{"formula": "Ba2MgCd3Ge4", "sg": "#21", "case": "+1% isotropic strain within the (001) plane", "xc": "PET-OMAD-S (machine-learned potential)", "volume [Å³/atom]": 24.5}
{"formula": "AsS2", "sg": "#12", "xc": "MACE-MPA-0+D3(BJ) (machine-learned potential)", "lowest optical phonon at the zone centre (negative if imaginary) [cm⁻¹]": -75.49}